Crystal	Space group	System	Method	Remark	Result
Ti-Mo-Co compound Ti6MoCo5	C2/m, monoclinic	Al_Co (site 2 of 3), 1 in 15	r2SCAN	doubtful: the cells may be in different spin or electronic states, so their differences needn't come from the stated change	density of states N(E) averaged over approximately EF ± 0.4 eV 0.587 states/eV per atom; net spin magnetization integrated over the cell 8.693 Bohr magnetons
Hf-Zr-Co compound Hf3ZrCo2	Pmc21, orthorhombic	Au_Co (next to 5 Hf and 2 Zr), 1 in 8	PBEsol	-	density of states N(E) averaged over approximately EF ± 0.4 eV 0.757 states/eV per atom
Co-Pd-Ni compound CoPd2Ni	Cmmm, orthorhombic	-	PBEsol	-	density of states N(E) averaged over approximately EF ± 0.4 eV 1.351 states/eV per atom; spin polarisation of the electronic states near the Fermi level -66.71 %; largest on-site spin moment 1.949 Bohr magnetons
HfTiC2 (hafnium titanium carbide)	R3m, rhombohedral	Mn_Ti (site 1 of 4), 25% Mn	r2SCAN+rVV10	-	density of states N(E) averaged over approximately EF ± 0.4 eV 0.145 states/eV per atom; spin polarisation of the electronic states near the Fermi level 0.93 %; net spin magnetization integrated over the cell 2.749 Bohr magnetons; largest on-site spin moment 2.777 Bohr magnetons
TaWMoP3 (tantalum tungsten molybdenum phosphide)	R3, rhombohedral	Cr_W, 1 in 4	PBEsol	-	density of states N(E) averaged over approximately EF ± 0.4 eV 0.471 states/eV per atom
Ti-Pt-Cu-Al compound TiPtCuAl	F-43m, cubic	-	vdW-DF3-opt1	-	density of states N(E) averaged over approximately EF ± 0.4 eV 0.448 states/eV per atom
Y2Co2IrRh	C2/m	-	r2SCAN	not the ground state	density of states N(E) averaged over approximately EF ± 0.4 eV 0.627 states/eV per atom; spin polarisation of the electronic states near the Fermi level -30.85 %; largest on-site spin moment 1.855 Bohr magnetons
La-Fe compound LaFe	P63/mmc, hexagonal	-	PBEsol	-	density of states N(E) averaged over approximately EF ± 0.4 eV 1.230 states/eV per atom; spin polarisation of the electronic states near the Fermi level -5.56 %; largest on-site spin moment 1.156 Bohr magnetons
Nb5Ga2Sb (niobium gallium antimonide)	I4/mcm, tetragonal	C_i^0, 32-atom cell	r2SCAN+SOC	-	density of states N(E) averaged over approximately EF ± 0.4 eV 0.355 states/eV per atom
Pt2CuAl	P4/mmm	Ca substituting for Pt, 1 in 16	r2SCAN+SOC	-	density of states N(E) averaged over approximately EF ± 0.4 eV 0.250 states/eV per atom
Zr4CN3	P4/mmm	B substituting for C, 1 in 4	r2SCAN+D3(BJ)	-	density of states N(E) averaged over approximately EF ± 0.4 eV 0.284 states/eV per atom
Hf-Pt-Ni-Al compound Hf3Pt2NiAl3	P31m, trigonal	V_Pt^0, 27-atom cell	HISS	-	density of states N(E) averaged over approximately EF ± 0.4 eV 0.217 states/eV per atom
Bi2CuO4 (bismuth copper oxide)	I4/mmm, tetragonal	In_Cu, 1 in 5	r2SCAN+D3(BJ)-ATM	-	density of states N(E) averaged over approximately EF ± 0.4 eV 0.075 states/eV per atom
Nb-Zn compound Nb3Zn	Pm-3n, cubic	-	HSE06	-	density of states N(E) averaged over approximately EF ± 0.4 eV 0.970 states/eV per atom
Ba4Ge2O	P21/m, monoclinic	As_Ge (site 2 of 2), 25% As	HSE06	-	density of states N(E) averaged over approximately EF ± 0.4 eV 0.315 states/eV per atom
GeSi11C2	R3m, rhombohedral	N_C (site 1 of 2), 1 in 6	PBEsol	-	density of states N(E) averaged over approximately EF ± 0.4 eV 0.135 states/eV per atom
HfTi2CrC4	P-1	B substituting for C (next to 2 Cr, 1 Hf and 3 Ti), 1 in 16	r2SCAN	-	density of states N(E) averaged over approximately EF ± 0.4 eV 0.296 states/eV per atom; spin polarisation of the electronic states near the Fermi level 50.47 %; net spin magnetization integrated over the cell 6.84 Bohr magnetons; largest on-site spin moment 1.988 Bohr magnetons
Al2In2N3As	Pm, monoclinic	V_Al^0 (site 3 of 4), 32-atom cell	r2SCAN	doubtful	density of states N(E) averaged over approximately EF ± 0.4 eV 0.180 states/eV per atom
Ta5Cu4Ge4 (tantalum copper germanide)	P-1, triclinic	Zr_Ta (11-fold site), 1 in 10	r2SCAN	-	density of states N(E) averaged over approximately EF ± 0.4 eV 0.292 states/eV per atom
Pd2Se3 (palladium selenide)	R-3c, rhombohedral	Te_Se, 1 in 24	HSE06	-	density of states N(E) averaged over approximately EF ± 0.4 eV 0.426 states/eV per atom
Ta4GeS7	R3m, rhombohedral	far pair	OFR2	-	density of states N(E) averaged over approximately EF ± 0.4 eV 0.525 states/eV per atom
Ru-Ga-Al compound Ru3GaAl2	Cmmm, orthorhombic	V_Ru^0 (next to 6 Al and 2 Ga), 24-atom cell	r2SCAN	-	density of states N(E) averaged over approximately EF ± 0.4 eV 0.714 states/eV per atom
CuInTe2 (copper indium telluride)	R3m, rhombohedral	In_Cu^0, 28-atom cell	r2SCAN	-	density of states N(E) averaged over approximately EF ± 0.4 eV 0.273 states/eV per atom
Ta4Nb4CN3	P3m1	-	rev-vdW-DF2	-	density of states N(E) averaged over approximately EF ± 0.4 eV 0.409 states/eV per atom
Y-Pd-Ga compound YPdGa2	Cmcm, orthorhombic	Cd_Ga, 1 in 16	HSE06	-	density of states N(E) averaged over approximately EF ± 0.4 eV 0.366 states/eV per atom
Hf2TaSnS8 (hafnium tantalum tin sulfide)	P3m1, trigonal	Ti_Hf (site 2 of 2), 1 in 8	r2SCAN	-	density of states N(E) averaged over approximately EF ± 0.4 eV 0.208 states/eV per atom
CaV3Sb4 (calcium vanadium antimonide)	Fmmm, orthorhombic	Nb_V (site 1 of 2), 1 in 12	PBEsol	-	density of states N(E) averaged over approximately EF ± 0.4 eV 0.759 states/eV per atom
Hf4ZnGa	P4/mcc	Si substituting for Ga, 1 in 4	PBEsol	-	density of states N(E) averaged over approximately EF ± 0.4 eV 1.001 states/eV per atom
Ti2Pd3Te8Se2	P3m1	-	r2SCAN+D3(BJ)	-	density of states N(E) averaged over approximately EF ± 0.4 eV 0.569 states/eV per atom
Fe2Cu4AlIn7	C2	-	PBEsol	-	density of states N(E) averaged over approximately EF ± 0.4 eV 0.588 states/eV per atom; spin polarisation of the electronic states near the Fermi level -47.68 %; largest on-site spin moment 1.274 Bohr magnetons; energy relative to the composition-weighted average of FeCu2Al4 and FeCu2In4 in their I4/mmm forms 14.26 meV/atom
SnAg2SbTe4	P2/m, monoclinic	-	r2SCAN	-	density of states N(E) averaged over approximately EF ± 0.4 eV 0.275 states/eV per atom
Ir-Cu-In compound IrCuIn4	Fmmm, orthorhombic	-	r2SCAN+SOC	-	density of states N(E) averaged over approximately EF ± 0.4 eV 0.496 states/eV per atom